Calculated properties

tetragonal Hf$_{3}$Ni$_{2}$Cu (space group P4/mmm, #123) by LAK -> density of states N(E) averaged over approximately E$_{F}$ ± 0.2 eV 0.910 states/eV per atom
tetragonal Zn$_{2}$SnSiN$_{4}$ (space group I$\bar{4}$, #82), +2% biaxial strain in the (001) plane, other dimensions held by MACE-MPA-0 (machine-learned potential) -> strain-induced change in total energy 9.499 meV/atom, average in-plane stress (tensile positive) 5.995 GPa
orthorhombic Ge$_{3}$Si$_{3}$C$_{2}$ (space group Pmm2, #25), at 1.5 GPa by HSE06 (remark: without LO-TO splitting) -> highest optical phonon frequency at Γ 664 1/cm
cubic Li$_{3}$Zn (space group Fm$\bar{3}$m, #225) by r²SCAN -> mass density 2.190 g cm⁻³, mean nearest-neighbor separation 2.769 angstrom, length of lattice vector a 6.394 angstrom, ⟨d⟩ from the Zn site to its 8 NNs 2.769 angstrom
orthorhombic YIn$_{2}$Ga$_{2}$N$_{5}$ (space group Imm2, #44) by r²SCAN -> frequency of the lowest Γ-point optical mode (negative values denote imaginary frequencies) 69.44 1/cm, κ$_{l}$,avg (300 K) 29.04 W/m·K, mean phonon thermal conductivity κ$_{ph}$ at 300 K, excluding phonon-isotope scattering 29.70 W/m·K
tetragonal BaPdZn$_{2}$Si (space group I4mm, #107) by HSE06 -> ΔE$_{f}$ -0.5 eV/atom
NbNi2 (space group Immm) by r²SCAN -> density of states N(E) averaged over approximately E$_{F}$ ± 0.2 eV 0.692 states/eV per atom, mean Fermi velocity ⟨v$_{F}$⟩ 3.763 10⁵ m/s
monoclinic Ba$_{2}$SrP$_{2}$O$_{6}$ (space group C2/m, #12), on the lattice of Ba2SrB2O6 by SevenNet-0 (machine-learned potential) (remark: without LO-TO splitting) -> highest optical phonon frequency at Γ 1017 1/cm